Simulation summary

Q: What does MACE-MPA-0 (machine-learned potential) give for MgSnZn4O6 in P3m1?
A: The elastic stiffness coefficient c11 is 153.3 GPa, the elastic stiffness coefficient c12 is 82.80 GPa, the elastic stiffness coefficient c13 is 62.85 GPa, the elastic stiffness coefficient c33 is 161.9 GPa and the elastic stiffness coefficient c44 is -53.90 GPa.

Q: What does EAM (force field) give for B2 AuMg in Pm-3m?
A: The elastic stiffness coefficient c11 is 86.19 GPa, the elastic stiffness coefficient c12 is 103.2 GPa and the elastic stiffness coefficient c44 is 65.94 GPa.

Q: What does DFT (PBEsol) give for Co in I4/mmm (remark: doubtful: the cell is unstable against strain in DFT)?
A: The elastic stiffness coefficient c11 is 218.7 GPa, the elastic stiffness coefficient c12 is 276.2 GPa, the elastic stiffness coefficient c13 is 208.7 GPa, the elastic stiffness coefficient c33 is 295.6 GPa and the elastic stiffness coefficient c44 is 157.3 GPa.

Task: estimate the PET-OMAD-S (machine-learned potential) result for CsTi2CP in P4mm.
Answer: elastic stiffness coefficient c11 96.89 GPa, elastic stiffness coefficient c12 63.97 GPa, elastic stiffness coefficient c13 18.29 GPa, elastic stiffness coefficient c33 67.08 GPa and elastic stiffness coefficient c44 -1.17 GPa

Q: What does MACE-MPA-0 (machine-learned potential) give for CoNi2Fe2 in I4/mmm?
A: The elastic stiffness coefficient c11 is 189.8 GPa, the elastic stiffness coefficient c12 is 190.8 GPa, the elastic stiffness coefficient c13 is 164.1 GPa, the elastic stiffness coefficient c33 is 239.1 GPa and the elastic stiffness coefficient c44 is 121.7 GPa.

Task: estimate the PET-OMAD-S (machine-learned potential) result for InPb in Pm-3m (on the lattice of LiPb).
Answer: elastic stiffness coefficient c11 134.4 GPa, elastic stiffness coefficient c12 143.0 GPa and elastic stiffness coefficient c44 46.40 GPa

Task: estimate the r2SCAN meta-GGA result for LaSi2 in P4132 (remark: doubtful: the cell is unstable against strain in DFT).
Answer: elastic stiffness coefficient c11 -71.78 GPa, elastic stiffness coefficient c12 159.2 GPa and elastic stiffness coefficient c44 21.27 GPa

Task: estimate the DFT (PBEsol) result for OsCo in Pm-3m (remark: doubtful: the cell is unstable against strain in DFT).
Answer: elastic stiffness coefficient c11 218.4 GPa, elastic stiffness coefficient c12 391.7 GPa and elastic stiffness coefficient c44 230.4 GPa

Q: What does DFT (PBEsol) give for Hf2N2O in P-3m1 (remark: doubtful: the cell is unstable against strain in DFT)?
A: The elastic stiffness coefficient c11 is 361.8 GPa, the elastic stiffness coefficient c12 is 228.7 GPa, the elastic stiffness coefficient c13 is 144.9 GPa, the elastic stiffness coefficient c33 is 225.1 GPa and the elastic stiffness coefficient c44 is 106.9 GPa.

Q: What does PET-OMat-S (machine-learned potential) give for bcc Cs?
A: The elastic stiffness coefficient c11 is -4.89 GPa, the elastic stiffness coefficient c12 is 3.92 GPa and the elastic stiffness coefficient c44 is 1.52 GPa.
When it is measured, the C11 is 2.47 GPa (bcc, single crystal, 78 K), the C12 is 2.16 GPa (bcc, C' extrapolated to 4.2 K from 63-78 K data) and the C44 is 1.48 GPa (bcc, single crystal, 78 K).

Task: estimate the MACE-MPA-0 (machine-learned potential) result for SnO2 in P42/nmc (remark: doubtful: the cell is unstable against strain in DFT).
Answer: elastic stiffness coefficient c11 255.9 GPa, elastic stiffness coefficient c12 232.4 GPa, elastic stiffness coefficient c13 57.47 GPa, elastic stiffness coefficient c33 161.4 GPa and elastic stiffness coefficient c44 -18.48 GPa

Task: estimate the SevenNet-0+D3(BJ) (machine-learned potential) result for ZnSnO2 in P4mm (remark: doubtful: the cell is unstable against strain in DFT).
Answer: elastic stiffness coefficient c11 82.10 GPa, elastic stiffness coefficient c12 61.21 GPa, elastic stiffness coefficient c13 8.38 GPa, elastic stiffness coefficient c33 34.28 GPa and elastic stiffness coefficient c44 -3.62 GPa